First-principles data

a constant relaxation time in PBEsol gives K3Au3P2 in R-3m (temperature: 600, doping: 19) a Seebeck coefficient at 600 K and an electron concentration of 10¹⁹ cm⁻³ in the constant relaxation time approximation of -423 μV/K and a thermopower at 600 K for 10¹⁹ cm⁻³ hole doping within the constant scattering time approximation of 516 μV/K.
Boltzmann transport at a constant relaxation time (r2SCAN's bands fitted to HSE06's, with spin-orbit coupling) predicts that AgScTe2 in R-3m (temperature: 600, bands: hse06, doping: 19) has a Seebeck coefficient at 600 K and an electron concentration of 10¹⁹ cm⁻³ in the constant relaxation time approximation of -466 μV/K, an electron inertial (conductivity) effective mass at 600 K for n = 10¹⁹ cm⁻³ of 0.81 m0, a complexity factor at 600 K under 10¹⁹ cm⁻³ electron doping of 3.5, an n-type PF_max (600 K, τ = 10 fs) of 42.4 μW/(cm K²), a (S²σ)_max for electron doping along the highest-PF axis (CRTA, τ = 10 fs, T = 600 K) of 55.2 μW/(cm K²) and a best-to-worst-axis S²σ ratio at 600 K, at the electron concentration that maximises the best-axis S²σ of 2.7.
a constant relaxation time in r2SCAN with spin-orbit coupling gives Na2AgBi in Cmcm (temperature: 600, doping: 19) a Seebeck coefficient at 600 K and an electron concentration of 10¹⁹ cm⁻³ in the constant relaxation time approximation of -299 μV/K and a thermopower at 600 K for 10¹⁹ cm⁻³ hole doping within the constant scattering time approximation of 427 μV/K.